r²SCAN+rVV10 predicts that neutral V<sub>Sn</sub> (site 1 of 3) in Mg<sub>6</sub>Sn<sub>5</sub>Bi in C2/m, monoclinic (24-atom cell) has an average DOS within approximately ±0.4 eV of the Fermi level of 0.385 states/eV per atom.

SCAN predicts that Sc<sub>6</sub>Sn<sub>2</sub>S in P-3m1, trigonal (remark: doubtful: it includes the strain energy of another functional's geometry) has a formation energy per atom of -0.8 eV atom⁻¹.

rSCAN predicts that LiCuAg<sub>2</sub>Cl<sub>4</sub> in I-42m, tetragonal (remark: doubtful: it includes the strain energy of another functional's geometry) has a formation energy per atom of -0.9 eV atom⁻¹.

HSE06 gives PbSn<sub>4</sub>S<sub>5</sub>(100) in I4, tetragonal (13.7 Å film) an electron affinity of 3.3 eV.

HSE06 gives a (11-20) film of CdInSbSe (about 9 Å thick (on the ordered crystal's own axes), with As for the outermost Sb) a computed minimum direct band gap of 1.737 eV.

HSE06 gives La<sub>2</sub>PdAs(001) in Cmcm, orthorhombic (4.4 Å film) (remark: doubtful: it includes the strain energy of another functional's geometry) a surface energy σ of 1.0 J/m2.

PET-MAD-S 1.6 (machine-learned potential) predicts that Au<sub>Ag</sub> (next to 6 Ag and 6 Al) in NiAg<sub>2</sub>Al<sub>5</sub> in R3m, rhombohedral (1 in 8) has a substitution energy of -0.5 eV.

PBEsol+DMFT gives a neutral O vacancy (next to 2 Cr and 1 Mn) in MnCr2WO8 in Cmmm (24-atom cell) (remark: not the ground state) a largest lasting magnetic moment of any d shell in the paramagnetic regime of 3.859 Bohr magnetons and a largest instantaneous d-shell magnetic moment of 3.937 Bohr magnetons.

r²SCAN+SOC gives Ti<sub>2</sub>Ta<sub>2</sub>NbRu<sub>5</sub>(101) in P4/mmm, tetragonal (12.0 Å film) an E<sub>vac</sub> − E<sub>F</sub> of 3.8 eV.

PET-OMAD-S (machine-learned potential) predicts that Pt<sub>2</sub>AuCu<sub>2</sub>Pd<sub>3</sub> in C2/m, monoclinic has a bulk modulus K of 200 GPa.

r2SCAN gives Br<sub>O</sub> (site 2 of 5) in Li<sub>4</sub>MoO<sub>5</sub> in P-1, triclinic (1 in 20) a total spin moment per cell of 1 Bohr magnetons.

HSE06 gives LaZnAl(110) in C2/m, monoclinic (15.8 Å film) a computed bandgap of 0.0 eV.

PET-OMat-S (machine-learned potential) predicts that I<sub>Te</sub> in Li<sub>2</sub>MgGeTe<sub>4</sub> in I-4, tetragonal (1 in 16) has a substitution energy of -0.2 eV.

PBEsol gives Hf substituting for Nb (next to 1 C and 5 N) in Ti5Nb3C2N6 in Pm (1 in 6) an average DOS within approximately ±0.4 eV of the Fermi level of 0.382 states/eV per atom.

HSE06 gives Pb substituting for Al in Al2B5N7 in C2 (1 in 6) a substitution energy of 10.7 eV.

r2SCAN predicts that neutral Al<sub>i</sub> in Ga<sub>4</sub>Al<sub>2</sub>PAs<sub>5</sub> in P1, triclinic (24-atom cell) has a largest displacement magnitude among host-lattice atoms of 2.457 Å.